Compound, Space group, System, Theory, Remark, Result, measured
3R-molybdenum disulfide, R3m, -, non-SCC DFTB+LJ (tight binding), -, mean electron effective mass 0.90 m_e, "MoS2 (P63/mmc): electron mass 0.85 m_e (approximate, electron-doped surface layer, density of order 1e13 cm-2, ARPES)"
N2OTiZr, Cc, "neutral nitrogen vacancy (site 1 of 2), periodic cell with 30 atoms", DFT-PBE, -, mean outward shift of the defect site's first shell of neighbours 0.123 Å; largest shift of a host atom 0.288 Å, -
Al4Ba(1 0 0), I4/mmm, 13.7-Å-thick slab, DFT-PBE, doubtful, density of states within about 0.2 eV of the Fermi level 0.388 states/eV per atom, -
AuCuSn2, P-3m1, -, DFT-PBE, -, volume 21.5 Å³/atom, -
CHf4N5Nb2, P-3m1, "oxygen replacing nitrogen (site 3 of 3), 20% O-doped", DFT (LDA), -, density of states within about 0.4 eV of the Fermi level 0.283 states/eV per atom, -
spinel Ge2N4Si, -, "neutral silicon-on-germanium antisite defect, vs. pure elements, 28 atoms/cell", MS2, doubtful: it includes the strain energy of another functional's geometry, formation energy -2.17 eV, -
GeN2OSi, Cm, "neutral germanium vacancy, biaxially strained by -1.5% in the (001) plane (ordered-cell indices), supercell of 35 atoms, chemical potentials of the pure elements", DFT-PBE, -, formation energy 9.33 eV, -
S3SeSnTi, Pm, "2D sheet, 1L nanosheet", PBE+D3(BJ), doubtful, work function 5.94 eV, -